Relaxed structures from a DFT study of C on O's site next to Lu on Hf's site in HfO2 (P21/c); on the O site with 3 Hf at a mean 2.08 Å

They can include metastable forms, forms that only their symmetry keeps from distorting, and reference structures, such as a clean host or a free molecule. Many lattices were held, and may come from another functional. Learned potentials proposed many of the starting structures, and made any amorphous part.

A supercell with the defect (1 C, 47 Hf, 1 Lu and 95 O atoms, net moment 1 μB), relaxed in HSE06:
144
Lattice="-4.2489 10.3633 -5.2169 4.2489 10.3633 5.2169 11.0918 -5.1816 -5.2374" pbc="T T T"
Hf 7.547 5.264 -8.98
O 6.154 6.494 -7.886
O 6.62 3.834 -7.693
O 6.637 9.05 -7.726
O 8.718 6.411 -7.479
O 8.482 0.908 -7.055
O 3.354 6.05 -7.025
O 8.466 11.253 -7.039
Hf 5.064 10.158 -6.766
Hf 5.048 4.964 -6.724
Hf 7.294 2.374 -6.304
Hf 2.184 7.563 -6.303
Hf 7.263 7.619 -6.324
O 9.027 -1.725 -6.031
O 3.893 3.459 -6.004
O 8.952 3.603 -6.024
O -1.196 8.618 -6.026
O 3.909 8.647 -6.023
O 8.984 8.698 -6.027
O 10.841 1.299 -5.371
O 10.854 6.435 -5.385
O 10.794 -4.003 -5.298
O 5.741 1.256 -5.341
O 0.632 6.435 -5.335
O 5.735 6.446 -5.329
O 0.644 11.638 -5.318
O 5.734 11.605 -5.346
O 10.84 11.604 -5.35
O 6.195 3.928 -5.101
O 1.105 9.109 -5.101
O 6.232 9.08 -5.126
O 8.123 6.77 -4.608
O 8.063 1.719 -4.454
O 2.937 6.896 -4.414
O 2.961 12.084 -4.433
O 8.031 12.057 -4.442
Hf 9.762 2.832 -4.168
Hf -0.484 7.989 -4.15
Hf 9.767 7.979 -4.183
Hf 9.716 13.127 -4.166
Hf 9.775 -2.378 -4.143
Hf 4.639 2.802 -4.125
Hf 4.642 7.973 -4.136
Hf -0.352 13.241 -4.055
Hf 4.667 13.177 -4.142
Hf 6.872 0.219 -3.705
Hf 11.993 0.246 -3.714
Hf 1.747 5.39 -3.688
Hf 6.87 5.392 -3.709
Hf 11.981 5.403 -3.727
Hf 1.798 10.588 -3.71
Hf 6.864 10.563 -3.697
Hf 11.976 10.572 -3.713
Hf 6.878 15.766 -3.708
C -2.212 12.116 -3.604
O 8.582 -0.876 -3.422
O 3.457 4.285 -3.373
O 8.563 4.283 -3.397
O 8.56 9.433 -3.411
O -1.693 9.457 -3.405
O 3.494 9.488 -3.416
O 3.501 14.673 -3.408
O 8.599 14.673 -3.419
O 10.417 6.519 -2.764
O 5.31 1.334 -2.726
O 10.411 1.354 -2.75
O 0.195 6.54 -2.73
O 5.316 6.513 -2.727
O 0.296 11.7 -2.712
O 5.317 11.691 -2.734
O 10.405 11.691 -2.74
O 5.316 16.881 -2.734
O 5.803 -1.334 -2.507
O 5.785 3.849 -2.505
O 0.621 3.904 -2.546
O 10.89 3.857 -2.532
O 0.662 9.048 -2.501
O 5.794 9.023 -2.508
O 10.892 9.029 -2.513
O 0.702 14.23 -2.479
O 5.804 14.204 -2.504
O 7.649 6.106 -1.871
O 2.505 0.787 -1.77
O 7.62 0.888 -1.833
O 2.493 6.032 -1.791
O 12.715 6.05 -1.839
O 2.546 11.237 -1.808
O 7.625 11.237 -1.833
O 2.528 16.416 -1.817
Hf -0.839 10.141 -1.582
Hf 4.218 -0.21 -1.525
Hf 4.221 4.948 -1.5
Hf -0.908 4.98 -1.528
Hf 9.334 4.972 -1.549
Hf 4.237 10.148 -1.522
Hf 9.331 10.136 -1.54
Hf 4.24 15.325 -1.529
Hf -0.906 15.352 -1.527
Lu 1.299 2.422 -1.073
Hf 6.446 2.394 -1.089
Hf 11.527 2.379 -1.114
Hf 1.337 7.555 -1.091
Hf 6.443 7.561 -1.091
Hf 11.56 7.558 -1.104
Hf 1.36 12.732 -1.077
Hf 6.436 12.727 -1.083
Hf 1.332 17.903 -1.098
O 8.176 3.472 -0.808
O 13.235 3.461 -0.822
O 3.054 8.642 -0.815
O 8.153 8.657 -0.798
O 3.056 13.834 -0.795
O 3.142 3.448 -0.682
O 9.998 6.439 -0.137
O 4.874 6.455 -0.114
O 4.883 11.622 -0.124
O 10.478 3.926 0.099
O 5.479 3.98 0.096
O 0.23 9.119 0.082
O 5.361 9.11 0.112
O 10.472 9.11 0.096
O 0.226 14.273 0.113
O 5.365 14.284 0.103
O 0.2 19.389 0.07
O 0.183 3.991 0.154
O 2.054 6.935 0.795
O 7.21 6.895 0.773
O 12.297 6.904 0.79
O 2.065 12.083 0.796
O 7.183 12.071 0.807
O 2.067 17.24 0.781
Hf 3.794 7.991 1.074
Hf 8.915 7.998 1.074
Hf 3.791 13.172 1.089
Hf 6.045 5.422 1.52
Hf 6.012 10.573 1.555
O 2.675 4.429 1.792
O 2.592 9.482 1.794
O 7.739 9.478 1.803
O 2.571 14.657 1.818
O 4.463 6.527 2.497
O 4.398 11.664 2.452
O 4.911 9.019 2.71
Hf 3.337 10.139 3.662
